First-principles data

monoclinic (H3O)Al(H5O2)F5·2H2O(0 1 0) slab (space group Pc), terminated by a half-occupied layer of H4F2, with 2 H beneath; r²SCAN+rVV10; calculated surface band gap: 6.74 eV
monoclinic Sr2VN3(0 0 1) slab (space group C2/c), N-terminated, with Sr beneath; DFT (r2SCAN); calculated surface band gap: 1.74 eV
ilmenite-type NiTiO3(10-14) slab, O-terminated, with 2 O beneath; r²SCAN+U; calculated surface band gap: 2.93 eV
orthorhombic Cs3HgBr5(0 1 0) slab (space group Pnma), Cs-terminated, with Br beneath; r²SCAN+rVV10; calculated surface band gap: 2.86 eV
orthorhombic La2Se2S(0 1 0) slab (space group Cmc2_1), Se-terminated, with La beneath; r²SCAN+rVV10; calculated surface band gap: 1.19 eV
monoclinic NbO2(0 1 0) slab (space group P2_1/c), O-terminated, with O and Nb beneath; DFT (r2SCAN); calculated surface band gap: 0.41 eV
triclinic Rb2UO2Cl4·2H2O(1 -1 0) slab (space group P-1), O-terminated, with H beneath; DFT (r2SCAN); calculated surface band gap: 2.60 eV
rhombohedral HfNb3O6(10-11) slab (space group R-3), O-terminated, with O and HfNb beneath; DFT (r2SCAN); calculated surface band gap: 1.27 eV
cubic ScN(2 1 0) slab, ScN-terminated, with ScN beneath; DFT (r2SCAN); calculated surface band gap: 0.33 eV
orthorhombic Bi2TiO5(1 1 0) slab (space group Cmc2_1), Bi-terminated, with O beneath; DFT (r2SCAN); calculated surface band gap: 3.14 eV
monoclinic Bi3ScSe6(1 0 0) slab (space group P2_1/m), BiSe-terminated, with Se beneath; r²SCAN+rVV10; calculated surface band gap: 0.76 eV
hexagonal NaNbS2(10-14) slab (space group P6_3/mmc), S-terminated, with S beneath; DFT (r2SCAN); calculated surface band gap: 0.00 eV
CaWON2 (space group Pmc21), (110) surface, ending in O over N; DFT (r2SCAN); calculated surface band gap: 1.77 eV
orthorhombic BaCaMgSbAs(1 0 0) slab (space group Cmc2_1), BaCaMgSbAs-terminated, with BaCaMgSbAs beneath; r²SCAN+rVV10; calculated surface band gap: 0.89 eV
trigonal Ba2H3Br(10-10) slab (space group P-3m1), terminated by a half-occupied layer of HBr, with BaH beneath; DFT (r2SCAN); calculated surface band gap: 2.41 eV
cubic ordered Cd0.75Zn0.25Se(1 0 0) slab (space group P-43m), terminated by a half-occupied layer of Cd, with 2 Se beneath; r²SCAN+rVV10; calculated surface band gap: 1.17 eV